GeSi₂N₄ (space group Cc), +1% biaxial strain in the (001) plane by PBEsol -> atomic volume 10 Å³/atom
BST 50/50 (BaSrTi₂O₆) (space group P4/mmm) by PBE -> CBM effective mass 0.60 m_e
GaAl₂N₃ (space group Immm), +1% biaxial strain in the (001) plane by SevenNet-l3i5+D3(BJ) (machine-learned potential) -> atomic volume 9 Å³/atom
ordered Sn₀.₂Si₀.₈C (space group R3m), at 9 GPa by PW91 -> calculated E_g (direct) 2.564 eV
PbFe₂OS₂ (space group Pmmn) by PBEsol -> total magnetic moment per atom 1.0 μB per atom
IrSi (space group Pm-3m) by PBE -> formation enthalpy -0.2 eV/atom; vs expt.: IrSi (Pnma): formation enthalpy -133.89 kJ/mol
PtAl₃ (space group C2/m) by PBEsol -> DOS within ~0.2 eV of E_F 0.328 states/eV per atom
normal spinel magnesium aluminium oxide by PBEsol -> formation enthalpy -3.1 eV/atom; vs expt.: formation enthalpy -2299.9 kJ/mol (298 K)
InGa₂Al₂Sb₅ (space group Cm) by PET-MAD-S 1.6+D3(BJ) (machine-learned potential) (remark: without LO-TO splitting) -> top zone-centre optical mode 322 cm-1
Si₅C₇ (space group Cm), +0.5% biaxial strain in the (010) plane by SevenNet-l3i5 (machine-learned potential) -> strain energy 0.382 meV atom⁻¹, average of the two in-plane principal stresses (tension taken as positive) 1.095 GPa
LaAgO₃ (space group R-3c), started as R-3c by LAK (remark: doubtful) -> DOS within ~0.2 eV of E_F 0.173 states/eV per atom
NbVO₅ (space group Cm), +0.8% biaxial strain in the (001) plane by HSEsol -> calculated electronic band gap 3.0 eV